Calculated properties

Within r2SCAN+rVV10, R3̄m As(0001)/Fm3̄m KF(100) (remark: this method failed a lab check: work of separation) is found to have a work of separation of 0.186 J/m².
Within r2SCAN+rVV10, Fm-3m CaTe(100) on F-43m BAs(110) is found to have a work of separation of 0.313 J/m², a shortest distance across of 2.41 Å and an interface dipole of -0.778 eV.
Within r2SCAN+rVV10, the corundum-type Ga₂O₃(011̄2)–Fe(110) interface is found to have a spacing of 1.70 Å.
Within r2SCAN+rVV10 with HSE06 band edges, P4/nmm LaCuOS(001) on C2/m Gd3BiO3(100), fit 2 (remark: 4f levels left out) is found to have a valence offset (film less substrate) of -2.57 eV and a conduction offset (film less substrate) of -0.337 eV.
I4₁/amd Sn(110)/Fd3̄m LiGa(110) was studied in r2SCAN+rVV10, where its work of separation equals 1.39 J/m², its shortest distance across equals 2.72 Å and its contact potential equals 0.499 eV.
Within r2SCAN+rVV10 with HSE06 band edges, Mo0.5W0.5Te2 on GeH is found to have an electron barrier from the lower sheet into the upper of -0.458 eV.
single-layer MoTe₂ contacted by NiSi₂(111) was studied in r2SCAN+rVV10, where its unrelaxed work of separation equals 0.457 J/m², its spacing equals 3.05 Å, its work function of the contact equals 4.49 eV and its change of vacuum level on adding the sheet equals -0.210 eV.
Fd3̄m ZrW₂(110)/Cmcm TiSi₂(021) was studied in r2SCAN+rVV10, where its work of separation equals 4.75 J/m², its shortest distance across equals 2.43 Å and its contact potential equals -1.17 eV.
Within r2SCAN, TbAl₂Ge₂ (space group P3̄m1) is found to have a density of 5.74 g/cm³, an energy above competing phases of -50 meV/atom and a states at Fermi level of 0.29 per eV per atom.
Within r2SCAN, Ga₂AsSb(110) with a NiGe overlayer is found to have an interface energy of 0.867 J/m².
Sr₀.₅Pb₀.₅Ti₀.₇₅Ge₀.₂₅O₃/LaAlO₃ on a (001) Sr₀.₅Pb₀.₅Ti₀.₇₅Ge₀.₂₅O₃ substrate was studied in a dielectric-dependent hybrid + SOC (remark: this method failed a lab check: barrier for electrons), where its electron barrier from the first layer into the second equals 1.69 eV.
Within r2SCAN+rVV10 with HSE06 band edges, a R3̄m BaSiF₆(101̄0)/Fm3̄m CaO(100) junction, coincidence cell 2 is found to have a valence offset (film less substrate) of -4.59 eV and a conduction offset (film less substrate) of 0.410 eV.